Calculated properties

compound & symmetry & system & method & remark & result \\
\hline
ordered PbS0.75Te0.25 & Cm & antimony at the lead position (site 2 of 3), 25% Sb substitution & r2SCAN+rVV10 & - & length of lattice vector a 8.950 Å; cell parameter along the b axis 8.607 Å; c 7.800 Å; average bond length at the dopant site (6 nearest neighbors) 3.047 Å; relative change in mean atomic volume -1.506 % \\
Ni3Co2Pt & Pm & - & r2SCAN & - & average distance d_avg from Pt to the 12 nearest atoms 2.579 Å; average distance d_avg from Co to the 12 nearest atoms 2.533 Å \\
TaWMoP3 & Pmm2 & neutral tantalum vacancy defect (site 2 of 2), 48-atom host supercell, chemical potentials taken from the elemental phases & optB88-vdW & doubtful: it includes the strain energy of another functional's geometry & formation energy E_f 2.72 eV \\
orthorhombic europium(III) fluoride & - & (010) facet, t_film = 10.5 Å & HSE06 & doubtful & EA 5.68 eV \\
Ag2Cr3TaS8 & P2/m & neutral Cr vacancy (site 1 of 2), 28-atom cell & r2SCAN & not the ground state & mean outward NN displacement Δr around the defect 0.065 Å; max. displacement of host atoms 0.230 Å \\
ZrTa8Nb2 & C2/m & - & r2SCAN & - & length of lattice vector a 17.05 Å; cell parameter along the b axis 3.315 Å; c 7.458 Å; calculated density 14.11 g cm⁻³; average nearest-neighbor distance 2.837 Å; β angle of the conventional unit cell 105.6 ° \\
Y3PSe2 & - & (10-10) film, about 14 Å thick ({211} on the underlying cubic axes), with La for the outermost Y & PBEsol & - & average nearest-neighbor distance 2.767 Å; thickness between the outermost atoms 12.75 Å; nearest-neighbour separation between a substitutional atom and the host film 2.772 Å \\
Mn3Sb2 & R-3m & - & SevenNet-l3i5 (machine-learned potential) & - & bulk modulus 99 GPa \\
InTeS2 & R-3m & (11-20) facet, t_film = 5.7 Å & r2SCAN & - & work function φ 4.44 eV \\
ZrNbGa & P4/nmm & (100) surface, 5.7 Å film & HSE06 & - & theoretical bandgap 0.00 eV \\
SrSn2Te3 & Pmc21 & (110) facet, t_film = 4.0 Å & HSE06 & - & EA 3.41 eV \\
Ca3Mg7Zn4 & C2/m & cadmium at the magnesium position (3-fold site), substitution level 1/21 & SOGGA & doubtful: it includes the strain energy of another functional's geometry & substitution energy -0.28 eV \\